Within r²SCAN+U, NiV2O6·4H2O in C2/c is found to have a largest spin moment within a sphere of 1.71 μB, a mean spin splitting in the top 1 eV of filled states of 0.025 eV, a mean spin splitting in the bottom 1 eV of empty states of 0.018 eV and a best other order less best altermagnet of -0.1 meV per magnetic atom. Within r2SCAN, Ta13Sn3 in Amm2 is found to have a volume of 19 Å³ per atom. neodymium borate in Pnma was studied in r2SCAN, where its elastic constant (C11) equals 152 GPa, its elastic constant (C12) equals 62.4 GPa, its elastic constant (C13) equals 98.4 GPa, its elastic constant (C22) equals 281 GPa, its elastic constant (C23) equals 99.3 GPa and its elastic constant (C33) equals 195 GPa. Rb2Zr3OF12 in R-3m was studied in r2SCAN, where its mean Bader basin volume (Rb) equals 25.5 Å³, its mean Bader basin volume (Zr) equals 9.4 Å³, its mean Bader basin volume (O) equals 12.9 Å³ and its mean Bader basin volume (F) equals 13.7 Å³.